r2SCAN+rVV10 gives one N2 molecule in glassy GeS2 (at one supercell's bottleneck, with a closest N–S contact of 2.76 Å and its centre 2.48 Å from the nearest atom of the empty host) (remark: a learned potential made the glass; one of the path's saddles is unconfirmed, so the barrier may be too low) a hop length of 1.6 angstrom, a maximum net displacement of a glass atom in the jump over the barrier of 0.8 angstrom, an activation energy for that single hop out of the shallower well (coarser computational settings) of 0.01 eV and a ΔE‡ for that one hop from the deeper to the shallower site (coarser settings) of 0.11 eV.

r2SCAN+rVV10 predicts that one Ne atom in glassy MgSiO3 (at one cell's bottleneck, in a ring of 2 Mg, 3 Si and 5 O atoms, centred 2.03 Å from the nearest atom of the undisturbed glass, closest contact Ne to O 2.31 Å) (remark: a learned potential made the glass; bonds of the glass change) has a hop length of 6.5 angstrom, a maximum net displacement of a glass atom in the jump over the barrier of 0.5 angstrom, an activation energy for that single hop out of the shallower well (coarser computational settings) of 0.81 eV and a ΔE‡ for that one hop from the deeper to the shallower site (coarser settings) of 1.35 eV.

r2SCAN+rVV10 predicts that one HF molecule in amorphous Si40O70 cell representing SiOₓ at x = 1.75 (at one cell's bottleneck, in a ring of 10 Si and 9 O atoms, centred 1.97 Å from the nearest atom of the undisturbed glass, closest contact H to O 1.49 Å) (remark: the glass is a bond-switching model) has a hop length of 4.6 angstrom, a maximum net displacement of a glass atom in the jump over the barrier of 0.1 angstrom, an activation energy for that single hop out of the shallower well (coarser computational settings) of 0.46 eV and a ΔE‡ for that one hop from the deeper to the shallower site (coarser settings) of 0.48 eV.

r2SCAN+rVV10 predicts that one CH4 molecule in hydrogenated amorphous silicon carbon nitride (SiCN:H) with 21 at.% H (model composition Si46N32C26H28) (at one cell's bottleneck, in a ring of 10 Si, 6 C and 4 N atoms, centred 1.82 Å from the nearest atom of the undisturbed glass, closest contact H to H 1.73 Å) (remark: the glass is a bond-switching model; for the intact gas, which may also react with the glass) has a hop length of 5.7 angstrom, a maximum net displacement of a glass atom in the jump over the barrier of 0.2 angstrom, an activation energy for that single hop out of the shallower well (coarser computational settings) of 0.93 eV and a ΔE‡ for that one hop from the deeper to the shallower site (coarser settings) of 1.01 eV.